Simulation summary

r2SCAN+rVV10 predicts that a surface Ti atom (bonded to 9 Ti, and to 3 C of the adsorbate; 0.2 Å above the adsorbate-free surface's top heavy atom) beside reacted acetylacetone (enol) (split into C5H7O (on Ti), O (on Ti) and H (on Ti)) on clean Ti(0001) surface (coverage 0.84 per nm²) (remark: other products may be lower) has a shortest bond length Ti-Ti of 2.81 Å, a longest bond length Ti-Ti of 3.14 Å, a shortest bond length Ti-C (to the adsorbate) of 2.13 Å and a longest bond length Ti-C (to the adsorbate) of 2.41 Å.
PBEsol ΔSCF on r2SCAN+rVV10 geometries predicts that a Cl atom (in Cl3Mo; bonded to Mo, and to Cu of the surface; one of 2 alike) of the adsorbed product of the step MoCl4* → MoCl3* + Cl* (earlier: MoCl5 dissociates at its bond to Cl) on bare Cu(111) (coverage 1.14 per nm²) (remark: not checked against measurements; the product may have lower forms) has a core-level Cl 2p3/2 binding-energy shift (relative to Cl bonded to H in gaseous HCl, after adding the adsorbate-free surface's work function) of -3.94 eV.
r2SCAN+rVV10//rev-vdW-DF2 predicts that gaseous ZnC7H14O in the saturated vapor over solid Zn4(C5H9O)4(Et)4 (C5H9O has SMILES [O-]CC1CCC1) (molecular crystal, space group I41/a, 2 formula units per primitive cell) (remark: the same calculation in rev-vdW-DF2 missed its lab check on differences between like compounds; melting and decomposition are ignored) has a mole fraction (at the temperature where the vapor pressure is 1 Torr) of 0.0071.
LAK on r2SCAN geometries predicts that an O atom (bonded to 2 In and 2 Ga; 2.73 Å from the defect) at interstitial H (charge -1; as H on metal; nearest metals Ga at 1.5 Å, Ga at 2.4 Å, Ga at 2.8 Å, Ga at 3.1 Å and Ga at 3.3 Å) in amorphous In-Ga-Zn oxide (In:Ga:Zn = 2:3:1) (remark: such values missed their lab check; a learned potential made the glass; usually not the lowest form at this charge; includes a lasting rearrangement of the glass) has a quadrupole coupling C_Q of ¹⁷O of 1.57 MHz.
HSE06 ΔSCF gives an N atom (bonded to 3 Si at 1.70 to 1.78 Å; 1.8 Å from the defect's centre; 3.7 Å into the amorphous Si3N4 from the interface at the N face (000-1) of Al0.25Ga0.75N) at a Si dangling bond (backed by three N) (charge 0; spin moment 1 μB; 5.1 Å into the amorphous Si3N4 from the interface at the N face (000-1) of Al0.25Ga0.75N) in a stack of polar-oriented Al0.25Ga0.75N with Si3N4 overlayers (remark: atoms' shifts narrowly missed their lab check; one small model of the interface; the mean of any spin-split line; includes this model's interface dipole) a core-level N 1s binding-energy shift (relative to the mean line inside the Al0.25Ga0.75N without the defect) of 0.00 eV.
r2SCAN gives Be migration by the vacancy mechanism in Re in P63/mmc (on Re's site, paired with a vacancy of Re) a Bader charge of Be (in the lowest state) of 1.37 e, a magnetic moment of Be (in the lowest state) of 0 μB, a relaxation volume (in the lowest state) of -8.5 Å³ and a shortest Be-Re distance (in the lowest state) of 2.67 Å.
r2SCAN+rVV10 on rescaled r2SCAN geometries predicts that boron trapped by the tantalum vacancy in N5Ta4 in #87 (B next to 3 N, including the vacancy's formation, B taken from α-rhombohedral B, removed Ta referred to the pure element) (remark: not checked against measurements) has a solution energy (without zero-point energy) of 2.91 eV.
r2SCAN gives the (C_Ge + Sb_Ge) complex in alpha-Ge (at the measured lattice, charge +1, C3v symmetry) a mean distance from C to 3 Ge neighbours (for the defect's C, 64-site cell, one k-point) of 2.104 Å and a net spin moment of 0 μB.
RPBE//r2SCAN+rVV10 gives the reaction BH3(g) + H* → BH2* + H2(g) (exchange with a surface group; the two bonds swap partners) at a surface Si atom on H-terminated Si(001)-(2×1) under +3.0% biaxial strain (2.51 nm² cell) (remark: not checked against measurements; a higher saddle may lie on the way; the saddle covers only a later part of the step; the saddle covers only part of the step) a reverse barrier (from the adsorbed products) of 0.03 eV.
r2SCAN gives H at an interstitial site in amorphous In-W-Zn oxide (In:W:Zn = 3:1:2 at. ratio) (charge -1, with H bonded to Zn at 1.73 Å, In at 1.76 Å, In at 2.40 Å, and 2.34 Å from the nearest O) (remark: a learned potential made the glass; this method's wavenumbers just missed their lab check) a highest harmonic wavenumber of H of 1750 cm-1 and a Bader charge of H of -0.42 e.
HSE06 ΔSCF gives an Al atom (bonded to 3 O at 1.72 to 1.87 Å and 1 N at 1.82 Å; bonded to the added N; 2.0 Å into the amorphous Al2O3 from the interface) at an O vacancy with added N (charge -1; 1.8 Å into the amorphous Al2O3 from the interface) in a stack of amorphous Al2O3 film on amorphous InGaZnO4 (remark: atoms' shifts narrowly missed their lab check; one small model of the interface; the frozen core made Al's shifts 12% off in test molecules) a core-level Al 2p binding-energy shift (relative to the same atom without the defect) of -1.10 eV.
PBEsol on r2SCAN geometries predicts that Sb impurity in NV2 in #162 (rich limits set by the pure elements or spontaneous vacancies, ignoring other compounds) (remark: not checked against measurements) has an equilibrium activation energy of diffusion as an interstitial, from its most stable site (V-rich) of 4.75 eV and an equilibrium activation energy of diffusion as an interstitial, from its most stable site (N-rich) of 6.43 eV.
collision-limit rate theory on ωB97M-V//ωB97X-D3(BJ) gives the gas-phase protolysis Al(CH3O)Cl2 + CH3OH → Al(CH3O)2Cl + HCl (remark: this method missed its lab check on rates; no saddle was found, and the real rate may be far lower; the pair may be trapped as a complex) a log10 of an upper bound on the reaction probability per collision (100 °C, high-pressure limit) of -4.0, a log10 of an upper bound on the reaction probability per collision (200 °C, high-pressure limit) of -3.5, a log10 of an upper bound on the reaction probability per collision (300 °C, high-pressure limit) of -3.1 and a log10 of an upper bound on the reaction probability per collision (400 °C, high-pressure limit) of -2.9.
r2SCAN on HSE06 geometries gives the (Al_Ga + Zn_Ga) complex in β-Ga2O3 in #12 (charge 0, spin 1/2, on the Ga site with 4 O at a mean 1.84 Å and the Ga site with 6 O at a mean 2.00 Å, about C1 symmetry, nucleus: Zn with 4 O at 1.89 to 2.03 Å, part of the defect, 2.03 Å from the atom with the most spin) a quadrupole coupling eQVzz/h of ⁶⁷Zn of 25.5 MHz and a net spin on the atom (in its Voronoi cell) of 0.012 electrons.
ωB97M-V/SMD//B3LYP-D4 predicts that the aqueous Hf(OH)3-OHf(OH)3 + F⁻ reaction (Hf–O cleavage, HfO2 cluster model) (4 further explicit waters, etchant at 1 mol/L, a path on which the metal first binds the new group) (remark: this method missed its lab check; the change with temperature is unreliable; the metal has fewer neighbors than in many solids, so may react far more easily than its film; the metal may hold too few waters; ωB97M-V's barriers on metals are below measured ones; forms with a further bridge, which can be much lower, were left out) has a Gibbs energy barrier at 80 °C (largest rise from the reactants or any minimum reached first) of 58.5 kJ/mol and a log10 of the Eyring rate per bond in s⁻¹ (80 °C, 1 mol/L of etchant) of 4.2.
HSE06 predicts that near-interface As vacancy in HfO2/GaAs(110) (5.0 Å into the GaAs from interface 1, the upper (110) face of GaAs against HfO2, at a site bonded to 4 Ga) (remark: one site in one model; one charge is only metastable; this method missed its lab check) has a transition level above valence band of GaAs (+3/+1) of -0.10 eV, a transition level below conduction band of GaAs (+3/+1) of 1.35 eV, a transition level above valence band of amorphous HfO2 (+3/+1) of 3.33 eV, a transition level below conduction band of amorphous HfO2 (+3/+1) of 2.23 eV, a transition level above valence band of GaAs (+2/+1) of -0.31 eV and a transition level below conduction band of GaAs (+2/+1) of 1.56 eV.